First-principles data

## monoclinic SnVS$_{3}$Se in P2$_{1}$/m, No. 11, sheet, 2 monolayers
r2SCAN+rVV10 results
work function: 5.9 eV

## 3R-CaSi2 in R-3m, (10-11) surface, 12.9 Å film
PBEsol results
work function: 3.9 eV